Computed values

At the r2SCAN with semicore states level, a Ga atom (bonded to 4 O at 1.85 to 1.88 Å) in a-GaZnO (Ga:Zn = 5:1) (no defects, quench #2) (remark: such values missed their lab check; a learned potential made the glass) shows a quadrupole coupling C_Q of ⁷¹Ga of 15.6 MHz.
According to RPBE//rev-vdW-DF2, splitting of Al(CH$_{3}$)$_{2}$Cl* into Al(CH$_{3}$)Cl* + CH$_{3}$* on the mixed aluminum/cobalt-terminated CoAl(110) surface (remark: it probably has a faster way to split) has an activation barrier from the adsorbed reactant of 0.33 eV and an energy of the transition state relative to the gas-phase reactant of -0.20 eV.
At the ωB97M-V//r2SCAN+rVV10 with a CCSD(T) cluster correction level, the etch step (*O)3Si(OH) + HCl(g) + H2O(g) → (*O)3SiCl + H2O(g) + H2O(g) (HCl replacing OH, with H2O as the proton's relay) on amorphous SiO$_{2}$ with a surface OH concentration of 4.1 × 10¹⁴ cm⁻² (site with one Si atom initially bonded to four O atoms (1.59, 1.61, 1.64, 1.65 Å), 1.45 nm² surface cell) (remark: r2SCAN+rVV10 missed its lab check on barriers; a higher saddle may lie on the way; one patch of a glass that a learned potential made; one site of one small amorphous model; the saddle covers only a later part of the step; the saddle covers only part of the step; the surface is metastable, as it has a lower form) shows a reverse barrier (from the adsorbed products) of 0.47 eV.
At the scalar-relativistic CCSD(T) level, a neutral Sc atom interacting with a neutral Pt atom in vacuum (lowest-energy state found, with respect to the isolated atoms) (remark: not checked against measurements; lacks spin-orbit coupling, which matters here) shows an interaction energy (1 Å apart) of 143.6 eV, an interaction energy (1.1 Å apart) of 87.78 eV, an interaction energy (1.2 Å apart) of 53.13 eV, an interaction energy (1.3 Å apart) of 31.37 eV, an interaction energy (1.4 Å apart) of 17.48 eV and an interaction energy (1.5 Å apart) of 8.686 eV.
At the ωB97X-D3(BJ) level, gaseous TaCl4(OCH2CF3)⁺ (doublet, rearranged, cation of: tetrachloro(2,2,2-trifluoroethoxo)tantalum) shows a Hirshfeld charge on the Ta atom of 0.67 e, a least positive Hirshfeld charge on one Cl atom of -0.03 e, a most positive Hirshfeld charge on one Cl atom of 0.10 e, a Hirshfeld spin population on the Ta atom of 0.01, a lowest Hirshfeld spin population on one Cl atom of 0.00 and a highest Hirshfeld spin population on one Cl atom of 0.51.
At the r2SCAN+rVV10 level, the reaction NH3(g) → N(surface) + 3/2 H2(g) on N/Ru(0001) with 7.9 N atoms nm⁻² adsorbed on the originally clean surface (0.76 nm² slab cell) (remark: this method missed its lab check) shows a mean reaction energy (from zero up to this coverage) of 0.21 eV.
According to ωB97M-V//ωB97X-D3(BJ), gaseous AlF3(NCMe) (name: (acetonitrile)trifluoroaluminium) (remark: not checked against measurements) has an adiabatic electron affinity of 0.93 eV and an anion vertical detachment energy of 2.60 eV.
According to a collision-limit estimate on CCSD(T)//PBE0-D3(BJ), the gas-phase reaction InEt → In + Et (remark: not checked against measurements; spin-orbit coupling is treated only roughly) has a log10 of an upper bound on the high-pressure rate constant in s⁻¹ (200 °C) of -4.6, a log10 of an upper bound on the high-pressure rate constant in s⁻¹ (300 °C) of -1.0 and a log10 of an upper bound on the high-pressure rate constant in s⁻¹ (400 °C) of 1.6.
At the ωB97M-V//ωB97X-D3(BJ) level, the reactant complex in the gas-phase reaction of Mo(CO)5 with C6H5OH to give MoH(OC6H5)(CO)5 (singlet; second reactant: a molecular model of a phenolic hydroxyl; surface modeled: an oxidised carbon mask, or a resist) (remark: not checked against measurements) shows an enthalpy at 298 K relative to the separated reactants of -83.6 kJ/mol.
According to r2SCAN+rVV10 with HSE06 band edges, a Ta atom occupying a B lattice site (TaB) in hexagonal BN (remark: such peaks were too low in GaN) has an emission peak if radiative (hole capture at charge 0) of 2.53 eV.
According to harmonic transition-state theory on optB88-vdW//rev-vdW-DF2, CH$_{3}$N(C)CH$_{2}$* dissociation into CH$_{3}$NC* and CH$_{2}$* on Mo(110) (remark: the same calculation in rev-vdW-DF2 missed its lab check on barriers) has a log10 of the forward rate constant in s⁻¹ (200 °C) of 8.1, a log10 of the forward rate constant in s⁻¹ (300 °C) of 9.1, a log10 of the forward rate constant in s⁻¹ (400 °C) of 9.8 and a log10 of the backward rate constant in s⁻¹ (300 °C, per site at unit coverages) of -1.5.
At the DD-r2SCAN level, a P atom occupying an O lattice site (PO) in corundum (Al$_{2}$O$_{3}$) (spin state with total moment 0 μB for defect charge +5 and 1 μB for defect charge +4) (remark: it has rearranged away from the named sites; an unsure charge correction; such values missed their lab check) shows a relaxation energy (charge +5, from the geometry of charge +4) of 1.43 eV, a Huang Rhys factor (charge +5, from the geometry of charge +4) of 21, an effective phonon energy (charge +5, along the +5/+4 configuration coordinate) of 61 meV, a relaxation energy (charge +4, from the geometry of charge +5) of 1.36 eV, a Huang Rhys factor (charge +4, from the geometry of charge +5) of 19 and an effective phonon energy (charge +4, along the +5/+4 configuration coordinate) of 61 meV.